DFT results

With PBE+D3(BJ), we obtain for Bi4AsO4Br (space group C2/m) a V/N of 19.5 Å3/atom.

With DFT-r2SCAN, we obtain for TiSiO4 (titanium orthosilicate) (space group P21) a formation energy per atom of -3.13 eV/atom.

Calculations on OsFe2Rh11C6 (space group Cm) with DFT-PBE yield a lattice parameter a of 13.02 Å, a b-axis lattice constant of 7.442 Å, a length of lattice vector c of 4.775 Å and an angle β between the conventional lattice vectors a and c of 93.10 degrees.

Calculations on Ge3N4 (space group I-43d) with revTPSS yield a computed lowest direct bandgap of 1.679 eV.

With WC, we obtain for Co2Pt2PdNi (space group C2/m) (under biaxial strain of -0.5% in the (001) plane) an electronic density of states near the Fermi level (within about 0.2 eV) of 1.094 states/eV per atom, a spin polarization near E_F of -58.03 % and a largest local spin magnetic moment μ_spin of 1.961 μ_B.

Calculations on TiMoN2 (space group P-6m2) with DFT-PBEsol yield a formation energy per atom of -1.21 eV/atom.

With PET-OMat-S (machine-learned potential), we obtain for Co2ZrV2 (space group I4/mmm) (remark: without LO-TO splitting) a maximum zone-center phonon frequency (no LO-TO splitting) of 289 cm⁻¹.

Calculations on B2AsSb (space group P-4m2) with DFT-PBEsol (remark: without LO-TO splitting) yield a maximum zone-center phonon frequency (no LO-TO splitting) of 675 cm⁻¹.